Computed values

YNi2B (space group P6222, no. 180) by DFT-r2SCAN → ρλ along the worst axis 46.4 ×10⁻¹⁶ Ω m²